Computed values

α-cristobalite SiO2(101) with 4.9 single silanols per nm², surface O atom (bonded to Si, and to Hf of the adsorbate; 0.4 Å below the adsorbate-free surface's top heavy atom) beside the adsorbed product of the step Hf-O-H* + HfCl4 → Hf-O-HfCl3* + HCl (earlier: HfCl4 binds at O-H and loses Cl as HCl, then H2O replaces the grafted group's Cl with OH, releasing HCl (three times)), coverage 0.61 per nm² / r²SCAN on r²SCAN+rVV10 geometries (remark: the product may have lower forms) / ground-state Bader charge of O -1.44 e / Bader charge on O in the core-hole state, including the charge of the hole -0.82 e